{"formula": "Fe₂CrMn₅Mo₄", "sg": "C2/m, No. 12", "xc": "PET-OMat-S (machine-learned potential)", "θD^el [K]": 455.3}
{"formula": "Ga3BN2P2", "sg": "P3m1", "xc": "DFT-PBEsol", "θD^el [K]": 551.4}
{"formula": "ordered Pd₃PtZn₀.₅Cd₁.₅", "sg": "I4mm, No. 107", "xc": "PET-OMat-S (machine-learned potential)", "θD^el [K]": 255.4}
{"formula": "HfMgSb", "sg": "Fmmm, No. 69", "xc": "DFT-PBEsol", "θD^el [K]": 257.8}
{"formula": "AlGaS₃", "sg": "R3c, No. 161", "xc": "DFT-PBEsol", "θD^el [K]": 454.6}
{"formula": "Fe4NiAl3", "sg": "Cmmm", "xc": "PET-OMat-S (machine-learned potential)", "θD^el [K]": 418.7}
{"formula": "AgYSrSSe₂", "sg": "Cmcm, No. 63", "xc": "DFT-r2SCAN", "θD^el [K]": 262.6}
{"formula": "Ag₃LiCl₄", "sg": "I-42m, No. 121", "xc": "DFT-PBEsol", "θD^el [K]": 105.8}
{"formula": "GaZn₂AuCa", "sg": "Fmm2, No. 42", "xc": "DFT-r2SCAN", "θD^el [K]": 203.6}
{"formula": "IrSc₆O₁₂", "sg": "R-3, No. 148", "xc": "DFT-r2SCAN", "θD^el [K]": 578.1}
{"formula": "Ti13Ni2", "sg": "P-1", "xc": "DFT-PBEsol", "θD^el [K]": 364.9}
{"formula": "TiBi2", "sg": "Fddd", "xc": "DFT-PBEsol", "θD^el [K]": 228.4}
{"formula": "SrCa3Pd4P4", "sg": "Pmm2", "xc": "MACE-MPA-0 (machine-learned potential)", "θD^el [K]": 311.6}
{"formula": "Ru2BiPb3", "sg": "C2/m", "xc": "DFT-r2SCAN", "θD^el [K]": 196.3}
{"formula": "ordered In₀.₇₅Ga₀.₂₅P₀.₂₅Sb₀.₇₅", "sg": "Cm, No. 8", "xc": "DFT-PBEsol", "θD^el [K]": 225.2}
{"formula": "Tl3AsSeS2", "sg": "Cm", "xc": "PET-OMAD-S (machine-learned potential)", "θD^el [K]": 127.5}
{"formula": "MgCo₂Sc", "sg": "Cmcm, No. 63", "xc": "MACE-MPA-0 (machine-learned potential)", "θD^el [K]": 409.0}
{"formula": "Al₆Ga₄PdAgLi₆", "sg": "P-62m, No. 189", "xc": "PET-MAD-S 1.6 (machine-learned potential)", "θD^el [K]": 426.0}
{"formula": "NiMo₄W", "sg": "P-1, No. 2", "xc": "DFT-r2SCAN", "θD^el [K]": 381.0}
{"formula": "Ni₅Pd₄Fe₂", "sg": "C2/m, No. 12", "xc": "EAM (force field)", "θD^el [K]": 309.2}
{"formula": "ordered CdSe₀.₂₅S₀.₇₅", "sg": "Amm2, No. 38", "xc": "MACE-MPA-0 (machine-learned potential)", "θD^el [K]": 180.4}
{"formula": "ordered BaIn₀.₅Ga₁.₅O₄", "sg": "R-3m, No. 166", "xc": "DFT-PBEsol", "θD^el [K]": 268.9}
{"formula": "Cu2ZnSiO4", "sg": "C2/m", "xc": "DFT-PBEsol", "θD^el [K]": 503.9}
{"formula": "Hg₃Pd₄", "sg": "Immm, No. 71", "xc": "SevenNet-l3i5 (machine-learned potential)", "θD^el [K]": 177.6}
{"formula": "Au₃Y", "sg": "Pmmn, No. 59", "xc": "DFT-r2SCAN", "θD^el [K]": 175.3}
{"formula": "HfTiSi", "sg": "Pnma", "xc": "DFT-PBEsol", "θD^el [K]": 385.5}
{"formula": "Cu₂MgSiS₂TeSe", "sg": "Cm, No. 8", "xc": "optPBE-vdW", "θD^el [K]": 281.8}
{"formula": "TiNi5", "sg": "Cmmm", "xc": "DFT-PBEsol", "θD^el [K]": 493.4}
{"formula": "AlGa₂As₃", "sg": "C2, No. 5", "xc": "PET-OMAD-S+D3(BJ) (machine-learned potential)", "θD^el [K]": 326.2}
{"formula": "NbYN₂O", "sg": "Pmc2₁, No. 26", "xc": "DFT-r2SCAN", "θD^el [K]": 496.0}
{"formula": "ordered Ba₀.₅Sr₀.₅Zr₀.₅Ti₀.₅O₃", "sg": "F-43m, No. 216", "xc": "rigid-ion Morse (force field)", "θD^el [K]": 556.8}
{"formula": "Co₄Fe₃CrMn₃Si₅", "sg": "R3m, No. 160", "xc": "MACE-MPA-0 (machine-learned potential)", "θD^el [K]": 570.1}